Compound  Symmetry  Case  Functional  Result
trigonal MgBe$_{2}$N$_{2}$  No. 164  neutral N vacancy defect (VN)  r²SCAN with the RPA's correction  nitrogen vacancy energy E$_{vac}$ with the random-phase approximation (RPA) correction 6.74 eV
orthorhombic MnNb$_{7}$S$_{16}$  No. 51  -  r²SCAN+rVV10  volume 19 Å³/atom